Simulation summary

DFT (r2SCAN) predicts that the (10-10) surface of Hf9SW4 (space group #194) has a work function of 3.41 eV. DFT (r2SCAN) predicts that the (114) surface of B3FeW3 (space group #63) has a work function of 4.70 eV. DFT (r2SCAN) predicts that the (100) surface of CaNiO3 (space group Pnma) (no spin) has a work function of 6.41 eV. r²SCAN+rVV10 predicts that the (101) surface of ScAsS (space group P4/nmm) has a work function of 5.20 eV. DFT (r2SCAN) gives the (12-31) surface of La7Rh6 (space group #176) a work function of 2.91 eV. DFT (r2SCAN) predicts that the (01-18) surface of Cu6GaGe (space group R-3m) has a work function of 4.79 eV. DFT (r2SCAN) gives the (20-1) surface of AlAu6Li5 (space group #10) a work function of 4.00 eV. DFT (r2SCAN) predicts that the (11-2) surface of ReW2 (space group #12) has a work function of 4.78 eV. r²SCAN+rVV10 gives the (210) surface of LiRhRuSn (space group #216) a work function of 4.25 eV. DFT (r2SCAN) predicts that the (20-1) surface of PtIn (space group C2/m) has a work function of 4.43 eV. r²SCAN+rVV10 gives the (331) surface of Heusler Fe2GaV a work function of 4.35 eV. DFT (r2SCAN) gives the (001) surface of BiMg3Pd2Rh2 (space group #129) a work function of 4.08 eV.